| Compound | Case | Method | Remark | Excess energy of Mg on a substitutional site over the most favorable Mg configuration there [eV] | Energy difference between the substitutional Mg–vacancy pair on Cu sites and the most stable state of Mg there [eV] |
|---|---|---|---|---|---|
| Mg diffusion along the coincidence interface of Cu(111) with bcc Ta(110) | matched at 14:10 surface cells, rotated by 10.2°, Ta strained by 3.1% and -2.7% | RPBE | the same calculation in r2SCAN missed its lab check; an idealized interface | 0.00 | 0.40 |